Task: estimate the MS-PBEl result for Zr2PtAu (space group P4/mmm, no. 123) (remark: doubtful: it relaxed to a cell whose proportions differ from the given one's by over 8%).
Answer: density of states within about 0.2 eV of the Fermi level 1.075 states/eV per atom and mean Fermi velocity 4.851 10⁵ m/s

Task: estimate the r²SCAN+rVV10 result for SnNiSb (space group F-43m, no. 216).
Answer: density of states within about 0.2 eV of the Fermi level 0.566 states/eV per atom and mean Fermi velocity 7.186 10⁵ m/s

Q: What does DFT-PBEsol give for CrAu2 (space group P63/mmc) (remark: not the ground state)?
A: The density of states within about 0.2 eV of the Fermi level is 0.939 states/eV per atom, the spin polarisation near the Fermi level is 12.72 % and the largest spin moment on one atom is 3.383 μB.

Task: estimate the optB88-vdW result for AgCu5 (space group P4/mmm, no. 123).
Answer: density of states within about 0.2 eV of the Fermi level 0.299 states/eV per atom

Task: estimate the DFT-PBEsol result for ScPt2In (space group P63/mmc, no. 194).
Answer: density of states within about 0.2 eV of the Fermi level 0.587 states/eV per atom, shear modulus (Hill average) 37.97 GPa, Young's modulus (Hill average) 105.3 GPa, elastic constant C11 225.5 GPa, elastic constant C12 136.7 GPa and elastic constant C13 113.9 GPa

Q: What does rSCAN give for Mg3Y3ZnSi2 (space group P-62m, no. 189)?
A: The density of states within about 0.2 eV of the Fermi level is 0.479 states/eV per atom.

Task: estimate the DFT-HSE06 result for Rh2CoAl4 (space group R-3m, no. 166).
Answer: density of states within about 0.2 eV of the Fermi level 0.423 states/eV per atom

Task: estimate the DFT-PBEsol result for VNbCN (space group P4/nmm, no. 129).
Answer: density of states within about 0.2 eV of the Fermi level 0.549 states/eV per atom, shear modulus (Hill average) 184.9 GPa, Young's modulus (Hill average) 462.1 GPa, elastic constant C11 583.7 GPa, elastic constant C12 276.9 GPa and elastic constant C13 119.2 GPa

Task: estimate the MS-PBEl result for LaRu2SiAs (space group I4mm).
Answer: density of states within about 0.2 eV of the Fermi level 0.424 states/eV per atom

Task: estimate the DFT-r2SCAN result for ordered SrNiSi2.5Ge0.5 (space group Amm2, no. 38).
Answer: density of states within about 0.2 eV of the Fermi level 0.296 states/eV per atom

Task: estimate the DFT-PBEsol result for Ca3IrC4 (space group C2/m).
Answer: density of states within about 0.2 eV of the Fermi level 0.242 states/eV per atom, shear modulus (Hill average) 32.47 GPa, Young's modulus (Hill average) 85.43 GPa, Poisson's ratio (Hill average) 0.316, longitudinal speed of sound in a polycrystal 5.024 km/s and transverse speed of sound in a polycrystal 2.607 km/s

Q: What does DFT (LDA) give for Y4Ga2N (space group I4/mmm, no. 139)?
A: The density of states within about 0.2 eV of the Fermi level is 0.473 states/eV per atom.